Relaxed structures from a DFT study of these cases:
- C on O's site with added H near the interface of amorphous Al2O3 on amorphous InGaZnO4
- C on O's site near the interface of amorphous Al2O3 on amorphous InGaZnO4

They can include metastable forms and reference structures, such as a clean host or a free molecule. Learned potentials proposed many of the starting structures, and made any amorphous part.

A periodic cell (Al52CGa20HIn20O157Zn20, charge +1), relaxed in r2SCAN:
271
Lattice="11 0 0 0 11 0 0 0 25.6374" pbc="T T T"
O 7.614 9.487 0.084
O 0.407 10.012 0.182
In 2.505 3.876 0.455
O 5.776 7.133 0.637
Zn 3.491 0.55 0.723
Zn 6.882 0.034 0.913
Ga 5.638 5.229 1.035
In 9.488 9.198 0.964
O 5.767 3.143 1.094
In 3.667 7.532 1.051
O 3.797 5.372 1.212
O 1.506 7.796 1.152
In 0.214 6.195 1.322
O 8.999 3.863 1.4
Zn 10.748 3.046 1.515
O 0.011 1.143 1.573
O 3.353 9.816 1.6
O 2.969 2.196 1.691
Zn 1.463 9.655 1.859
O 9.294 6.498 2.08
O 0.93 4.402 2.258
O 5.696 0.305 2.432
O 8.602 10.796 2.384
Ga 5.822 2.154 2.59
C 9.255 7.815 2.635
Zn 8.277 5.013 2.837
O 6.333 5.405 2.84
Ga 10.256 0.321 3.01
H 8.239 8.046 2.974
O 4.303 7.664 3.094
Ga 2.803 2.076 3.501
O 0.369 9.83 3.467
In 4.22 9.88 3.526
O 7.31 2.049 3.635
O 0.909 6.742 3.654
O 4.599 2.691 3.904
Zn 4.918 4.712 4.034
Ga 1.272 4.883 4.03
Ga 10.582 8.073 4.049
In 7.299 10.906 4.132
O 2.876 0.39 4.157
Zn 2.769 7.16 4.194
In 6.02 7.298 4.327
O 9.323 4.473 4.395
O 10.28 1.336 4.524
Zn 8.817 2.654 4.506
O 1.661 3.042 4.547
O 5.968 9.369 4.503
O 3.139 5.249 4.58
Zn 1.547 10.249 5.013
O 2.887 8.849 5.101
O 7.808 6.941 5.25
O 8.691 10.062 5.487
Ga 5.534 2.446 5.605
O 6.119 4.204 5.574
O 6.501 0.946 5.883
Zn 0.11 3.05 5.852
O 0.808 4.992 5.938
O 10.707 8.267 5.877
In 8.26 5.076 6.063
O 4.987 6.819 6.145
In 2.727 4.129 6.45
In 9.798 0.485 6.473
O 3.974 2.343 6.635
O 9.329 2.624 6.609
In 8.662 8.281 6.686
Zn 0.281 6.612 6.791
O 0.869 10.811 6.774
In 3.848 8.332 6.913
Zn 2.587 0.979 7.192
O 4.125 10.431 7.301
O 1.34 2.654 7.361
Zn 5.62 5.453 7.421
O 9.435 6.351 7.468
O 1.767 7.7 7.637
In 6.325 10.861 7.643
O 7.388 4.496 7.866
O 7.046 8.889 7.879
Ga 0.811 9.296 7.885
O 8.458 0.447 8.115
O 3.986 4.527 8.067
In 8.07 2.572 8.43
O 6.047 1.902 8.583
Ga 4.367 2.738 8.597
O 10.12 9.079 8.649
O 4.185 8.358 9.042
O 3.28 1.205 9.146
Zn 8.534 5.538 9.079
In 0.354 3.104 9.152
Ga 3.86 10.251 9.198
O 5.923 6.164 9.306
O 1.944 9.784 9.35
O 10.953 1.123 9.623
O 9.435 3.774 9.572
Zn 2.293 7.634 9.601
In 6.28 8.196 9.698
O 5.653 10.449 9.826
In 9.341 10.916 9.974
O 1.898 3.958 10.113
Zn 1.643 0.471 10.219
Ga 10.022 7.905 10.16
O 8.351 7.081 10.261
O 4.627 3.418 10.421
Ga 4.735 5.296 10.385
O 0.534 6.934 10.395
Zn 6.088 1.31 10.538
O 8.04 1.497 10.554
O 3.241 6.429 10.795
Ga 3.01 2.981 11.312
O 9.795 9.386 11.314
In 9.14 2.8 11.734
In 1.349 5.393 11.651
O 2.195 1.409 11.76
O 5.907 8.519 11.949
O 3.38 9.367 11.852
Zn 7.562 6.283 11.986
Ga 4.252 7.534 12
O 10.943 3.712 12.096
O 5.48 5.953 12.05
O 5.198 1.261 12.236
O 8.141 4.524 12.395
Zn 5.001 10.357 12.373
O 2.915 4.236 12.614
O 10.143 1.119 12.804
Ga 0.965 1.27 13.113
Ga 9.817 8.923 13.105
O 8.313 7.75 13.212
Ga 2.288 9.107 13.341
O 0.561 8.236 13.42
Zn 4.417 4.942 13.479
O 3.275 7.33 13.516
Ga 5.941 2.041 13.693
O 0.631 5.561 13.672
O 7.803 2.18 13.758
Ga 6.708 8.449 13.768
Al 10.991 3.963 13.859
O 1.508 10.734 13.943
O 5.906 3.839 14.035
O 6.255 10.204 14.047
Al 7.771 4.064 14.063
O 1.01 2.617 14.336
O 9.503 9.916 14.593
Al 0.665 6.95 14.666
In 9.304 1.042 14.805
O 9.487 3.842 14.822
O 7.484 5.579 15.038
O 3.123 9.224 15.103
O 5.758 7.616 15.215
Al 3.673 7.505 15.334
O 5.329 1.448 15.374
O 4.162 5.697 15.373
O 10.221 7.208 15.614
Al 1.954 10.415 15.684
Al 6.185 10.922 15.66
O 3.079 3.394 15.849
O 2 6.757 15.752
Al 5.859 5.675 15.852
Al 1.401 2.522 16.105
Al 2.498 5.045 16.117
Al 8.659 6.466 16.065
Al 9.843 8.951 16.057
O 7.829 0.266 16.224
O 2.24 0.992 16.302
O 10.541 1.862 16.418
Al 4.601 2.745 16.422
O 0.708 4.253 16.405
O 8.207 8.228 16.361
O 0.471 9.638 16.392
Al 9.861 3.564 16.675
O 5.761 4.079 16.795
O 5.543 9.751 16.795
Al 6.53 8.218 16.926
O 8.087 2.752 17.199
O 8.927 5.107 17.196
O 3.991 7.67 17.284
O 6.667 6.389 17.369
Al 7.311 4.254 17.624
O 2.725 10.137 17.683
Al 7.912 1.111 17.775
Al 4.205 9.313 17.847
O 4.287 1.885 17.918
O 2.615 5.213 17.879
Al 2.623 1.015 18.15
O 1.536 2.515 18.109
Al 0.984 9.544 18.106
Al 2.779 6.877 18.332
O 10.271 3.452 18.543
Al 1.147 4.302 18.487
O 1.389 7.906 18.566
O 10.197 9.046 18.582
O 6.498 0.503 18.669
Al 10.896 1.769 18.715
O 6.786 8.494 18.707
O 9.334 0.775 18.76
O 0.87 0.169 18.858
O 0.103 5.703 18.892
Al 7.226 6.777 19.128
O 7.481 4.661 19.335
Al 9.464 4.992 19.265
Al 10.706 7.389 19.284
Al 5.088 1.443 19.449
O 8.948 6.781 19.369
O 4.588 9.318 19.625
Al 9.501 10.267 19.663
Al 6.412 9.937 19.794
O 3.363 0.799 19.89
O 3.515 6.742 19.933
O 1.887 4.24 20.264
O 5.981 6.357 20.323
O 5.935 2.763 20.409
O 0.445 1.88 20.502
O 8.017 10.145 20.531
Al 0.992 0.167 20.741
Al 6.131 4.592 20.725
Al 4.883 7.731 20.723
O 2.057 9.706 20.828
O 5.588 0.292 20.914
O 9.747 4.667 21.031
Al 2.979 5.439 20.984
O 0.131 7.417 21.005
Al 3.753 10.365 20.985
O 10.46 10.341 21.094
Al 1.361 3.008 21.423
O 6.249 8.715 21.452
O 4.396 4.535 21.593
Al 6.499 1.639 21.728
Al 0.157 5.729 21.826
Al 1.688 8.13 21.753
O 3.679 8.309 21.975
O 1.942 6.296 22.113
Al 7.654 9.489 22.123
O 8.194 2.126 22.184
O 7.17 4.731 22.242
Al 8.753 3.878 22.252
O 2.755 2.39 22.387
O 1.043 0.395 22.565
O 0.631 4.026 22.613
O 3.887 10.885 22.805
Al 4.147 3.338 22.875
Al 10.665 10.171 22.863
O 9.127 8.995 22.973
O 5.593 2.303 23.121
O 7.072 10.981 23.099
Al 2.503 0.867 23.303
O 10.207 5.98 23.295
O 0.821 8.811 23.263
O 5.091 6.416 23.509
Al 6.637 5.728 23.622
Al 4.18 7.863 23.59
Al 8.391 1.159 23.714
Al 9.443 7.431 23.808
Al 5.361 10.726 23.782
O 9.245 3.726 23.987
O 9.94 0.419 24.122
Al 10.996 4.241 24.218
O 7.702 7.076 24.158
O 5.417 9.027 24.23
O 4.016 3.389 24.646
O 2.891 8.034 24.745
O 2.141 0.78 24.982
Al 5.591 2.478 25.018
Al 1.114 8.416 25.008
O 7.503 1.871 25.106
O 6.674 4.641 25.058
O 0.387 2.738 25.237
Al 6.648 8.141 25.16
O 5.193 0.695 25.271
O 1.028 5.218 25.294
O 10.382 7.698 25.28
Al 0.377 0.881 25.405
Ga 8.166 3.59 25.491

A periodic cell (Al52CGa20HIn20O157Zn20, charge +3), relaxed in r2SCAN:
271
Lattice="11 0 0 0 11 0 0 0 25.6374" pbc="T T T"
O 7.508 9.378 0.164
O 0.568 10.101 0.201
In 2.484 3.866 0.437
In 9.49 9.736 0.513
Zn 3.467 0.565 0.724
O 5.77 7.077 0.657
Zn 6.37 10.686 0.831
Ga 5.609 5.179 1.045
In 3.679 7.492 1.046
O 5.8 3.114 1.138
O 3.771 5.34 1.24
O 1.504 7.815 1.153
O 9.07 4.14 1.274
In 0.228 6.223 1.412
O 10.9 1.162 1.581
Zn 10.68 3.068 1.55
O 3.475 9.798 1.563
O 2.943 2.19 1.676
Zn 1.589 9.646 1.883
O 0.866 4.405 2.291
O 9.234 6.754 2.256
O 5.759 0.234 2.503
O 8.945 10.326 2.48
Ga 6.03 2.075 2.598
O 6.353 5.363 2.842
Zn 8.185 4.732 2.887
Ga 10.394 0.28 3.12
O 4.359 7.63 3.085
C 9.155 7.647 3.142
H 8.202 8.179 3.185
O 7.677 1.846 3.36
Ga 2.953 2.039 3.485
O 0.532 9.772 3.501
In 4.328 9.809 3.541
O 0.967 6.738 3.623
O 4.763 2.602 3.878
Ga 1.335 4.836 4.026
O 2.979 0.332 4.083
Zn 4.97 4.628 4.074
In 7.49 10.783 4.14
Zn 2.858 7.12 4.222
Ga 10.791 8.114 4.173
In 6.099 7.214 4.322
O 9.264 4.283 4.382
O 6.123 9.281 4.441
O 1.787 2.994 4.497
O 3.191 5.217 4.571
O 10.355 1.256 4.651
Zn 8.71 2.46 4.807
O 7.998 6.931 5.127
O 3.01 8.802 5.129
Zn 1.712 10.254 5.051
O 6.259 4.087 5.511
O 8.834 10.052 5.617
Ga 5.573 2.373 5.661
Zn 0.178 2.858 5.722
O 6.661 0.933 5.821
O 0.793 4.899 5.867
O 10.87 8.215 5.973
In 8.328 5.057 6.058
O 5.113 6.732 6.135
In 2.734 4.064 6.419
O 3.988 2.273 6.583
O 9.389 2.532 6.718
In 9.915 0.405 6.802
Zn 0.362 6.487 6.847
In 8.767 8.249 6.772
O 0.995 10.731 6.776
In 3.978 8.251 6.947
Zn 2.65 0.898 7.183
O 1.38 2.596 7.284
O 4.243 10.365 7.294
O 9.49 6.274 7.446
Zn 5.668 5.415 7.494
O 1.898 7.543 7.622
In 6.415 10.822 7.65
O 7.022 8.79 7.815
Ga 0.889 9.132 7.787
O 7.429 4.491 7.855
O 4.006 4.474 8.001
O 8.435 0.385 8.321
O 6.033 1.886 8.503
In 8.059 2.562 8.486
O 10.184 8.935 8.504
Ga 4.359 2.706 8.578
In 0.356 3.077 9.033
O 3.304 1.154 9.098
Zn 8.561 5.533 9.092
O 4.247 8.297 9.066
Ga 3.908 10.187 9.197
O 10.931 1.034 9.265
O 1.99 9.703 9.277
O 5.941 6.105 9.36
O 9.488 3.798 9.585
Zn 2.309 7.57 9.61
In 6.334 8.168 9.704
O 5.687 10.433 9.839
Zn 1.604 0.434 10.032
O 1.831 3.94 10.094
Ga 10.037 7.93 10.096
O 8.353 7.096 10.236
In 9.37 0.182 10.354
O 4.586 3.385 10.403
Ga 4.743 5.263 10.447
O 0.519 6.913 10.379
Zn 6.023 1.331 10.514
O 7.93 1.73 10.572
O 3.228 6.373 10.818
Ga 2.953 2.957 11.279
O 9.767 9.369 11.264
O 2.103 1.374 11.603
In 9.13 2.987 11.726
In 1.277 5.351 11.662
O 3.388 9.345 11.804
Zn 7.538 6.368 12.001
Ga 4.236 7.51 12.004
O 5.909 8.482 11.966
O 5.449 5.929 12.102
O 5.162 1.242 12.228
O 10.082 1.006 12.321
O 10.964 3.674 12.257
Zn 5.002 10.336 12.339
O 8.117 4.63 12.439
O 2.857 4.159 12.632
Ga 0.842 1.223 12.914
Ga 9.8 8.959 13.068
O 8.301 7.803 13.241
Ga 2.269 9.114 13.283
O 0.526 8.266 13.39
Zn 4.374 4.877 13.485
O 3.228 7.359 13.508
Ga 5.954 2.003 13.666
O 7.832 2.175 13.699
O 0.591 5.592 13.66
Ga 6.68 8.47 13.792
O 1.455 10.741 13.831
O 5.893 3.799 14.026
Al 0.017 3.983 14.071
Al 7.721 4.094 14.075
O 6.235 10.224 14.056
O 0.689 2.333 14.346
O 9.507 10.033 14.531
Al 0.629 6.991 14.636
In 9.301 1.138 14.833
O 9.386 3.802 14.863
O 7.434 5.609 15.053
O 3.056 9.255 15.087
O 5.715 7.636 15.234
O 4.107 5.708 15.345
Al 3.609 7.531 15.321
O 5.324 1.469 15.363
O 10.177 7.273 15.574
Al 1.862 10.451 15.579
O 1.947 6.784 15.744
Al 6.167 10.946 15.669
O 3.02 3.382 15.765
Al 5.801 5.735 15.854
O 0.635 4.238 16.012
Al 2.422 5.045 16.043
Al 8.627 6.521 16.043
Al 9.795 9.019 15.989
Al 1.349 2.497 16.064
O 7.814 0.325 16.231
O 2.185 0.981 16.287
O 8.166 8.291 16.332
Al 4.57 2.782 16.372
O 0.413 9.694 16.375
O 10.483 1.885 16.561
Al 9.784 3.603 16.694
O 5.711 4.131 16.788
O 5.511 9.779 16.805
Al 6.499 8.253 16.934
O 8.048 2.829 17.242
O 8.924 5.181 17.199
O 3.938 7.685 17.268
O 6.65 6.418 17.384
Al 7.266 4.351 17.615
O 2.689 10.175 17.734
Al 7.873 1.172 17.785
O 2.477 5.213 17.815
Al 4.154 9.331 17.832
O 4.248 1.93 17.877
Al 2.594 1.045 18.122
O 1.509 2.584 18.05
Al 0.949 9.595 18.089
Al 2.71 6.88 18.293
O 10.297 3.544 18.536
Al 10.849 1.803 18.628
O 1.355 7.951 18.569
O 10.182 9.104 18.62
O 6.459 0.546 18.669
Al 1.159 4.305 18.655
O 6.754 8.525 18.717
O 9.275 0.844 18.802
O 0.823 0.224 18.859
O 0.13 5.74 19.019
Al 7.215 6.819 19.143
O 7.473 4.721 19.341
Al 9.453 5.056 19.284
Al 10.693 7.455 19.316
Al 5.051 1.5 19.41
O 8.941 6.834 19.378
O 4.552 9.355 19.624
Al 9.462 10.321 19.671
Al 6.376 9.982 19.783
O 3.345 0.868 19.869
O 3.499 6.734 19.884
O 1.961 4.224 20.3
O 5.966 6.398 20.342
O 5.906 2.812 20.386
O 0.425 1.952 20.485
O 7.979 10.156 20.534
Al 0.923 0.238 20.744
Al 6.115 4.632 20.713
Al 4.845 7.77 20.691
O 5.56 0.334 20.918
O 2.016 9.797 20.882
Al 3.72 10.44 20.942
Al 2.993 5.48 21.005
O 9.726 4.736 21.071
O 0.086 7.506 21.051
O 10.402 10.404 21.123
Al 1.348 3.036 21.456
O 6.193 8.749 21.481
Al 6.479 1.688 21.686
O 4.403 4.587 21.653
Al 0.139 5.801 21.842
Al 1.671 8.178 21.759
O 3.629 8.293 21.958
O 1.916 6.338 22.087
Al 7.626 9.494 22.117
O 8.189 2.115 22.182
Al 8.736 3.865 22.228
O 7.151 4.713 22.23
O 2.742 2.401 22.394
O 0.937 0.472 22.628
O 0.641 4.088 22.629
O 3.833 10.883 22.783
Al 4.14 3.338 22.885
Al 10.64 10.169 22.866
O 9.094 9.017 23.015
O 5.57 2.275 23.11
O 7.069 10.965 23.127
Al 2.467 0.882 23.282
O 0.799 8.839 23.305
O 10.308 6.071 23.393
Al 6.621 5.703 23.601
O 5.137 6.514 23.585
Al 4.157 7.915 23.576
Al 8.338 1.16 23.724
Al 5.333 10.764 23.711
O 9.259 3.803 23.946
Al 9.436 7.466 23.869
Al 10.991 4.355 24.222
O 7.717 7.023 24.157
O 9.842 0.328 24.299
O 5.384 9.077 24.256
O 4.036 3.412 24.657
O 2.885 8.038 24.753
O 2.179 0.898 24.973
Al 5.632 2.522 25.022
O 6.609 4.598 25.026
Al 1.136 8.444 25.036
O 7.501 1.962 25.064
Al 6.579 8.038 25.099
O 5.174 0.707 25.244
O 0.375 2.807 25.261
Al 0.453 0.984 25.445
Ga 8.179 3.657 25.432
O 1.015 5.284 25.355
O 10.277 7.879 25.4

A periodic cell (Al52CGa20HIn20O157Zn20, net moment 1 μB), relaxed in r2SCAN:
271
Lattice="11 0 0 0 11 0 0 0 25.6374" pbc="T T T"
O 7.597 9.544 0.124
O 0.318 9.917 0.212
Ga 8.32 3.772 0.288
In 2.601 3.939 0.495
Zn 3.572 0.513 0.692
O 5.744 7.213 0.68
Zn 7.005 0.27 0.751
In 9.431 9.12 0.948
Ga 5.702 5.313 1.077
O 9.003 5.396 1.093
In 10.991 6.143 1.099
In 3.603 7.528 1.092
O 1.395 7.71 1.129
O 5.838 3.226 1.171
O 3.851 5.4 1.299
O 3.079 2.189 1.643
O 9.088 2.766 1.642
O 3.323 9.786 1.609
O 0.375 0.962 1.733
Zn 0.006 2.888 1.651
Zn 1.438 9.602 1.874
O 0.932 4.492 2.168
O 5.777 0.287 2.348
O 8.722 10.721 2.416
Ga 5.764 2.118 2.575
C 9.351 7.77 2.649
O 6.391 5.527 2.882
Zn 8.402 5.553 2.939
H 8.279 7.764 2.878
Ga 10.342 0.276 3.085
O 4.295 7.672 3.119
Ga 2.822 2.023 3.442
O 0.389 9.738 3.531
In 4.267 9.866 3.503
Zn 8.85 2.797 3.561
O 1.008 6.737 3.734
O 7.122 2.084 3.832
O 4.569 2.689 3.897
Zn 4.971 4.687 4
Ga 1.317 4.886 3.971
Ga 10.661 7.978 4.069
In 7.37 10.912 4.149
O 2.905 0.359 4.153
O 1.585 3.004 4.334
O 9.313 4.504 4.308
Zn 2.84 7.128 4.287
In 6.009 7.3 4.372
O 6.032 9.368 4.448
O 10.092 1.444 4.495
O 3.18 5.184 4.561
Zn 1.597 10.205 5.044
O 2.95 8.841 5.145
O 7.842 6.876 5.202
Ga 5.691 2.408 5.513
O 8.762 10.042 5.498
O 6.151 4.216 5.559
Zn 0.108 2.948 5.671
O 6.559 0.872 5.949
O 0.832 4.901 5.895
O 10.687 8.152 5.886
In 8.268 4.966 6.035
O 4.975 6.799 6.157
In 2.776 4.05 6.388
In 9.752 0.539 6.507
O 4.11 2.318 6.588
In 8.67 8.234 6.684
O 0.818 10.756 6.741
Zn 0.286 6.504 6.787
O 9.682 2.635 7.021
In 3.833 8.286 6.975
Zn 2.704 0.922 7.118
O 1.467 2.53 7.178
O 4.12 10.389 7.334
Zn 5.622 5.388 7.397
O 9.425 6.263 7.45
O 1.743 7.652 7.64
In 6.318 10.82 7.693
O 7.013 8.818 7.842
O 7.393 4.423 7.85
Ga 0.772 9.256 7.858
O 3.968 4.499 8.043
O 8.409 0.407 8.16
In 8.063 2.543 8.535
O 6.045 1.871 8.646
Ga 4.379 2.706 8.557
O 10.081 9.028 8.622
In 0.228 3.048 8.808
O 3.29 1.169 9.122
Zn 8.523 5.499 9.075
O 4.168 8.326 9.084
Ga 3.838 10.216 9.245
O 5.895 6.114 9.278
O 1.908 9.752 9.329
O 10.908 1.111 9.525
Zn 2.225 7.614 9.615
O 9.427 3.794 9.663
In 6.277 8.144 9.685
O 5.656 10.4 9.845
O 1.682 3.887 10.012
In 9.324 10.927 10.017
Zn 1.601 0.501 10.104
Ga 9.966 7.893 10.145
O 8.295 7.064 10.246
Ga 4.67 5.273 10.343
O 4.528 3.405 10.385
O 0.466 6.915 10.391
Zn 6.074 1.284 10.563
O 8.032 1.512 10.597
O 3.179 6.395 10.775
Ga 2.869 2.986 11.191
O 9.746 9.364 11.307
In 1.202 5.314 11.602
O 2.159 1.379 11.683
In 9.184 2.841 11.734
O 3.383 9.355 11.804
O 5.425 5.918 12.019
Zn 7.517 6.276 11.984
Ga 4.218 7.497 11.971
O 5.894 8.473 11.964
O 5.194 1.223 12.247
O 10.955 3.667 12.265
O 8.116 4.532 12.395
Zn 5.009 10.321 12.363
O 2.836 4.213 12.537
O 10.11 1.048 12.745
Ga 0.93 1.259 13.03
Ga 9.802 8.941 13.111
O 8.309 7.748 13.223
Ga 2.296 9.122 13.309
Zn 4.351 4.878 13.431
O 0.554 8.279 13.408
O 3.257 7.361 13.506
O 0.601 5.611 13.643
Ga 5.931 2.031 13.685
O 7.787 2.178 13.754
Ga 6.699 8.441 13.768
O 1.539 10.751 13.899
O 5.877 3.836 14.022
Al 0.073 3.991 14.055
Al 7.755 4.056 14.054
O 6.263 10.197 14.054
O 0.992 2.501 14.335
Al 0.667 6.989 14.642
O 9.505 9.936 14.607
In 9.319 1.068 14.777
O 9.445 3.797 14.836
O 7.481 5.582 15.032
O 3.142 9.248 15.093
O 5.751 7.612 15.219
O 4.139 5.705 15.335
Al 3.662 7.52 15.319
O 5.329 1.45 15.377
O 10.229 7.243 15.611
Al 1.97 10.449 15.633
O 1.992 6.789 15.745
Al 6.199 10.931 15.661
O 3.09 3.41 15.823
Al 5.841 5.696 15.819
Al 8.664 6.495 16.036
Al 1.428 2.525 16.075
O 0.683 4.27 16.075
Al 2.468 5.059 16.076
Al 9.854 8.98 16.078
O 7.839 0.316 16.215
O 2.272 1.003 16.305
Al 4.613 2.767 16.406
O 8.205 8.246 16.358
O 0.501 9.67 16.364
O 10.55 1.873 16.473
Al 9.837 3.578 16.657
O 5.759 4.109 16.772
O 5.553 9.755 16.793
Al 6.532 8.222 16.93
O 8.088 2.815 17.234
O 8.945 5.152 17.187
O 3.981 7.673 17.29
O 6.661 6.395 17.365
Al 7.295 4.33 17.617
O 2.759 10.174 17.706
Al 7.914 1.158 17.768
O 2.541 5.218 17.849
Al 4.216 9.317 17.85
O 4.316 1.947 17.928
Al 2.658 1.063 18.141
O 1.561 2.589 18.052
Al 1.016 9.593 18.074
Al 2.753 6.883 18.328
O 10.338 3.521 18.486
O 10.202 9.103 18.536
O 6.503 0.542 18.644
Al 10.902 1.796 18.623
Al 1.173 4.312 18.632
O 1.395 7.958 18.564
O 9.338 0.82 18.749
O 6.764 8.508 18.712
O 0.889 0.214 18.82
O 0.14 5.758 18.883
Al 7.223 6.793 19.142
Al 9.477 5.054 19.197
O 7.483 4.75 19.327
O 8.962 6.842 19.325
Al 10.713 7.448 19.265
Al 5.14 1.528 19.47
O 4.577 9.356 19.636
Al 9.502 10.309 19.646
Al 6.405 9.979 19.788
O 3.354 0.909 19.892
O 3.481 6.748 19.94
O 1.897 4.25 20.339
O 0.467 1.927 20.431
O 5.974 6.401 20.354
O 6.011 2.813 20.458
O 8.017 10.185 20.508
Al 1.005 0.214 20.704
Al 4.867 7.775 20.74
Al 6.178 4.636 20.788
O 2.1 9.771 20.843
O 5.589 0.365 20.877
O 9.792 4.705 20.921
Al 3.786 10.494 20.945
O 0.126 7.487 20.996
Al 2.971 5.481 21.051
O 10.476 10.38 21.07
Al 1.322 2.998 21.468
O 6.223 8.79 21.464
O 4.402 4.587 21.635
Al 6.618 1.669 21.821
Al 0.076 5.782 21.788
Al 1.691 8.182 21.759
O 3.635 8.229 22.012
O 1.84 6.28 22.148
Al 7.616 9.627 22.136
O 8.288 2.35 22.255
O 7.211 4.86 22.306
Al 8.903 4.205 22.381
O 1.028 0.499 22.522
O 2.721 2.472 22.501
O 0.442 3.964 22.625
O 3.898 10.94 22.761
Al 4.172 3.385 22.919
Al 10.643 10.257 22.857
O 7.013 0.115 23.01
O 9.096 9.085 22.972
O 5.637 2.409 23.135
O 9.787 5.928 23.055
Al 2.5 0.865 23.305
O 0.821 8.892 23.252
O 5.053 6.429 23.634
Al 4.167 7.896 23.639
Al 6.616 5.768 23.717
Al 9.308 7.461 23.722
Al 5.377 10.825 23.755
Al 8.712 1.715 23.873
O 10.021 0.535 24.182
O 9.337 3.55 24.216
O 7.613 7.181 24.189
O 5.37 9.117 24.248
Al 0.131 3.914 24.321
O 4.086 3.483 24.687
O 2.854 8.037 24.774
O 2.179 0.547 24.967
Al 5.72 2.619 25.033
Al 1.079 8.403 24.983
O 6.742 4.642 25.127
O 10.349 7.642 25.142
O 5.214 0.806 25.238
O 7.527 1.967 25.197
O 1.037 5.131 25.186
Al 6.585 8.239 25.198
O 0.602 2.573 25.354
Al 0.471 0.745 25.502
